With DFT (LDA), we obtain for SrTeH2F4 [P-1] (remark: doubtful: it includes the strain energy of another functional's geometry) an E_mix (ref. SrTeF6 and SrTeH6, both C2/m) of 59.16 meV atom⁻¹.